Simulation summary

Within DFT (r2SCAN), complex of one oxygen vacancy and 2 hydrogen atoms near the a-Al2O3/a-In3GaZn2O8 interface (2.6 Å from interface 1 on the amorphous In3GaZn2O8 side) (remark: one site in one model; the defect moves or rebonds away from this site; a lower structure may be missing; the passivant doesn't stay bonded at the defect; includes a wider rearrangement of the stack; not checked against measurements) is found to have a binding energy (positive if bound) relative to 2 separate atoms of interstitial H 5.3 Å into the amorphous In3GaZn2O8, Fermi level at the CBM of amorphous In3GaZn2O8 of -1.50 eV.